According to HSE06 ΔSCF on r2SCAN+rVV10 geometries, a surface O atom (bonded to H and Si, and to In of the adsorbate; donating an H bond to O; level with the adsorbate-free surface's top heavy atom) beside intact adsorbed InEt3 on OH-terminated α-cristobalite SiO₂(101) bearing 4.9 single Si–OH groups per square nanometer (at a coverage of 0.61/nm²) (remark: its lab check passed, but had no case like this) has a core-level O 1s binding energy (from the vacuum level of the adsorbate-free surface, calibrated to one measured line) of 538.62 eV and a core-level O 1s binding-energy shift (relative to the substrate's own line) of 0.67 eV.